Simulation summary

## InNbCo2 (space group Fm-3m)
r²SCAN results
ΔHf: -0.13 eV per atom

## Sn2InNaI6 (space group R3)
r²SCAN+rVV10 results
ΔHf: -0.66 eV per atom

## Co5TaTi6 (space group Immm)
r²SCAN results
ΔHf: -0.26 eV per atom

## In2CsBr3 (space group Pmc2_1)
r²SCAN+rVV10 results
ΔHf: -1.15 eV per atom

## U2AgCs2S6 (space group C2/m)
r²SCAN+rVV10 results
ΔHf: -1.48 eV per atom

## Ba2NdNbO6 (space group Fm-3m)
r²SCAN results
ΔHf: -3.28 eV per atom

## Ca2Co2RhIr2B4 (space group Fmmm)
r²SCAN results
ΔHf: -0.51 eV per atom

## YAuAl4Ge2 (space group R-3m)
r²SCAN results
ΔHf: -0.51 eV per atom

## ScZnCsSe3 (space group Cmcm)
r²SCAN+rVV10 results
ΔHf: -1.56 eV per atom

## Bi2Ag2Rb3Cs (space group Pm)
r²SCAN+rVV10 results
ΔHf: -0.39 eV per atom

## Ta3AgBa4O12 (space group Im-3m)
r²SCAN results
ΔHf: -2.99 eV per atom

## GeCl2·2H2O (space group P21/c)
r²SCAN+rVV10 results
ΔHf: -1.05 eV per atom